Calculated properties

compound, space group, case, theory, remark, result
polar orthorhombic (Pca21) ZrO2 with Ce on 12.5% of the cation sites, -, "(111) film, +2% biaxial strain, Zr28Ce4O64 SQS cell, homogeneous polarization switching via Pbcm with O crossing the cation planes", r2SCAN+rVV10, not checked against measurements, "activation barrier for ferroelectric switching 145.1 meV per formula unit; energy of the switched state relative to the initial state, with the dopant sites unchanged -6.3 meV per formula unit; half of the polarisation reversal 2P_s along the c-axis 75.1 μC/cm²; out-of-plane spontaneous polarization 42.7 μC/cm²"
alpha-Al2O3, No. 167, "cobalt-for-aluminum substitution, charge +1, spin 1/2, about C3 symmetry, nucleus: Al with 6 O at 1.84 to 2.04 Å, 3.57 Å from the atom with the most spin, mean of 3 alike", r2SCAN on HSE06 geometries, -, ²⁷Al quadrupolar coupling constant 3.25 MHz; net spin within the atom's Voronoi cell 0.001 electrons
SiC, No. 186, "Si-site Nb at an a-type TED, 4H, Burgers vector b = 1/3⟨11-20⟩, dislocation line ∥ [0001], (1-100) glide plane, most stable core found, one defect every 10.1 Å along the dislocation", HSE06 on r2SCAN geometries, the same calculation in r2SCAN missed its lab check in Si; may not be converged with the cell's size; a better reconstructed core would probably bind less, "defect–dislocation interaction energy at EF = Eg/2 above the VBM, attraction counted as positive, charge 0 at the core and +1 in bulk 3.70 eV; binding energy to the dislocation in charge state +1 (positive = attractive) 3.31 eV; binding energy to the dislocation in charge state 0 (positive = attractive) 4.21 eV; binding energy to the dislocation in charge state -1 (positive = attractive) 5.28 eV"
bulk crystalline MnCl2, R-3m, etch reaction MnCl2(s) + 2 HBr(g) → MnBr2(g) + 2 HCl(g), ωB97M-V//r2SCAN+rVV10, only r2SCAN+rVV10 has a lab check's verdict, overall reaction energy per atom removed 2.23 eV